Computed values

Formula & Space group & System & Method & Remark & Result \\
\hline
NiAl & Pm-3m & in tension along [110], other stresses relaxed & r2SCAN & - & lowest phonon frequency at 7.5% tensile strain (small-supercell wavevectors, translational modes excluded, negative if imaginary) 1.47 THz \\
cubic ruthenium monoaluminide & Pm$\bar{3}$m, no. 221 & shear plane (112), shear direction [$\bar{1}$$\bar{1}$1], remaining stresses zero & r2SCAN & past the first instability in r2SCAN & lowest phonon frequency at 24.5% shear strain (small-supercell wavevectors, translational modes excluded, negative if imaginary) -2.39 THz \\